Calculated properties

amorphous InGaZnO4 with a low mass density of 5.24 g cm⁻³, nearest metal to an H on metal at interstitial H (charge -1) | r2SCAN ΔSCF (remark: not checked against measurements; a learned potential made the glass; without the cell's charged background, about 0.2 eV higher per unit of positive charge; some sites include a lasting rearrangement of the glass; most sites probably have a lower form) | In 3d core-level shift (CLS) averaged over 10 In sites and referenced to the mean In binding energy in the defect-free film: -0.25 eV | In 3d binding energy minus its mean value in the defect-free film (minimum over 10 In sites): -0.59 eV | In 3d BE shift vs. the defect-free film's In mean (highest of 10 sites occupied by In): 0.42 eV | average In 3d binding energy of the 5 sites bonded to 4 O and 1 H minus the average for In in the defect-free film: -0.23 eV | average In 3d binding energy of the 5 sites bonded to 5 O and 1 H minus the average for In in the defect-free film: -0.27 eV